r2SCAN+rVV10 predicts that MgInGaS4 in I-4 has a compression modulus of 41 GPa.